First-principles data

Task: estimate the DFT (PBEsol) result for Ta2GaC MAX phase (P = 8 GPa).
Answer: volume per atom 14 Å^3/atom

Task: estimate the DFT-LDA result for tetragonal SnGe4Se3Te2 (No. 107).
Answer: volume per atom 24 Å^3/atom

Q: What does DSH give for orthorhombic MgVO3 (No. 63) (ε_biax = -3% in the (010) plane)?
A: The largest local magnetic moment (spin contribution) is 1.066 μB and the median energy of optical excitations is 13.46 eV.

Q: What does DFT-LDA give for hexagonal InSeBr (No. 186) (remark: doubtful: the cell is unstable against strain in DFT)?
A: The Hill-averaged shear modulus GH is 11.43 GPa, the Hill Young's modulus EH is 30.14 GPa, the elastic stiffness c11 is 67.99 GPa, the elastic stiffness c12 is 37.45 GPa, the elastic stiffness c13 is 12.44 GPa and the elastic stiffness c33 is 27.29 GPa.